| Formula | Space group | System | Functional | Remark | CQ(⁶⁹Ga) [MHz] | Voronoi spin population of the atom [electrons] |
|---|---|---|---|---|---|---|
| wurtzite GaN | P6_3mc | Li atom occupying a Ga lattice site, charge +1, spin 3/2, about Cs symmetry, nucleus: Ga with 4 N at 1.93 to 1.95 Å, 1.95 Å from the atom with the most spin, mean of 2 alike | PBEsol on HSE06 geometries | a lower, rearranged state exists; the ground state is unsure | 8.91 | 0.000 |